Calculated properties

We ran r2SCAN+rVV10 on the band of the O-H stretch of hydrogen-bonded OH bonded to Si (2 modes per cell) at the reacting site before the step Hf-O-H* + TiCl4 → Hf-O-TiCl3* + HCl (earlier: HfCl4 binds at O-H and loses Cl as HCl, then H2O replaces the grafted group's Cl with OH, releasing HCl (three times)) on (101) surface of α-cristobalite SiO2 with 4.9 Q³ silanols/nm² (supercell cross-section 1.6 nm²) and found that its mean bond length ⟨r⟩ of the stretching bonds is 0.983 Å, its Cartesian spring constant between the bonded atoms along the internuclear axis is 39.5 eV/Å² and its d(H···O) is 1.77 Å.